Calculated properties

crystal; symmetry; case; functional; remark; result
V4C2SnPb; P-6m2; -; SCAN+rVV10; doubtful: the average over energy may be far from the value at the Fermi level itself, and can even change the other way; density of states within about 0.2 eV of the Fermi level 0.571 states/eV per atom
CsInHgSe2; No. 67; -; DFT-r2SCAN; -; energy of formation -0.55 eV per atom
ZrTi2MoN4; No. 160; -1.5% biaxial strain in the (0001) plane, other dimensions held; DFT-PBEsol; -; theoretical band gap 0.00 eV
Cd6S5Se; P31m; -; PET-OMat-S (machine-learned potential); -; bulk modulus 51 GPa
CdGaSbTe; R3m; -; HSE03; -; theoretical smallest direct gap 0.440 eV
ordered Sr0.75Ca0.25O3; No. 5; +5.4% shear strain between [010] and [001]; DFT-r2SCAN; -; "hole mass (harmonic mean over directions) 2.299 m_e; energy relative to the unstrained cell 2.304 meV/atom; shear stress 0.998 GPa"
Zr3TaC2; No. 12; -; MACE-MPA-0 (machine-learned potential); -; energy of formation -0.60 eV per atom
SnHfS2Se2; C2/m; -; r2SCAN+D3(BJ); -; volume 24.6 Å³ per atom